M'-LuTaO4 [P2/c], +2% biaxial strain in the (001) plane
functional: PBEsol
electron effective mass m*: 2.03 m_0

Fe3PtNi2 [No. 12], (001) plane strained biaxially by +1%
functional: revPBE
electronic DOS in a window of about ±0.2 eV centered on the Fermi energy: 0.617 states/eV per atom
DOS spin polarization near E_F: -50.27 %
maximum atom-resolved spin moment: 2.841 μB

Cu2InAlO4 [No. 12]
functional: mBJ
electron effective mass m*: 0.59 m_0

Pb3ZrTi2O9 [P4mm], -1.2% biaxial strain in the (100) plane
functional: SevenNet-0 (machine-learned potential)
E(ε) − E(0): 1.536 meV/atom
average of the two in-plane principal stresses (tension taken as positive): -1.492 GPa